beta-Si3N4, (O_i–Al_Si) defect complex, charge 0, spin 1/2, about C1 symmetry, nucleus: N with 2 Si at 1.73 to 1.74 Å and 1 Al at 1.84 Å, 2.33 Å from the atom with the most spin / HSE06 hybrid DFT / ¹⁴N HFC principal value Aii (lowest in magnitude): 0.04 MHz / ¹⁴N principal hyperfine coupling constant (middle by magnitude): -0.16 MHz / A(¹⁴N) principal value (largest in magnitude): 60.8 MHz / core-polarization contribution to the ¹⁴N isotropic hyperfine coupling constant: -20.1 MHz
wurtzite AlN (P63mc), N on Al's site, charge +1, spin 1/2, about Cs symmetry, nucleus: N with 3 Al at 1.81 to 1.82 Å, 2.53 Å from the atom with the most spin / HSE06 hybrid DFT / ¹⁴N HFC principal value Aii (lowest in magnitude): 8.51 MHz / ¹⁴N principal hyperfine coupling constant (middle by magnitude): 8.53 MHz / A(¹⁴N) principal value (largest in magnitude): 23.0 MHz / core-polarization contribution to the ¹⁴N isotropic hyperfine coupling constant: -4.44 MHz
GaN, H_i, charge 0, spin 1/2, about C3v symmetry, nucleus: N with 4 Ga at 1.94 to 1.96 Å, 2.43 Å from the atom with the most spin, mean of 3 alike / HSE06 hybrid DFT (remark: this charge is never the stable one) / ¹⁴N HFC principal value Aii (lowest in magnitude): 7.09 MHz / ¹⁴N principal hyperfine coupling constant (middle by magnitude): 7.10 MHz / A(¹⁴N) principal value (largest in magnitude): 14.7 MHz / core-polarization contribution to the ¹⁴N isotropic hyperfine coupling constant: -2.23 MHz
BN (F-43m), vacancy of B, charge 0, spin 3/2, about Td symmetry, nucleus: N with 3 B at 1.52 Å, with the most spin, mean of 4 alike / HSE06 hybrid DFT / ¹⁴N HFC principal value Aii (lowest in magnitude): 7.00 MHz / ¹⁴N principal hyperfine coupling constant (middle by magnitude): 7.00 MHz / A(¹⁴N) principal value (largest in magnitude): 39.3 MHz / core-polarization contribution to the ¹⁴N isotropic hyperfine coupling constant: -10.8 MHz
Si2N2O (Cmc2_1), (V_Si–V_O) defect complex, charge -3, spin 1/2, about C1 symmetry, nucleus: N with 3 Si at 1.72 to 1.76 Å, 1.76 Å from the atom with the most spin / HSE06 hybrid DFT / ¹⁴N HFC principal value Aii (lowest in magnitude): 26.0 MHz / ¹⁴N principal hyperfine coupling constant (middle by magnitude): 26.4 MHz / A(¹⁴N) principal value (largest in magnitude): 39.6 MHz / core-polarization contribution to the ¹⁴N isotropic hyperfine coupling constant: -3.86 MHz
alpha-quartz SiO2, (N_O–Al_Si) defect complex, charge +1, spin 1/2, about C1 symmetry, nucleus: N with 1 O at 1.34 Å, 1 Si at 1.82 Å and 1 Al at 1.92 Å, part of the defect and with the most spin / HSE06 hybrid DFT / ¹⁴N HFC principal value Aii (lowest in magnitude): 0.80 MHz / ¹⁴N principal hyperfine coupling constant (middle by magnitude): -0.81 MHz / A(¹⁴N) principal value (largest in magnitude): 106 MHz / core-polarization contribution to the ¹⁴N isotropic hyperfine coupling constant: -35.0 MHz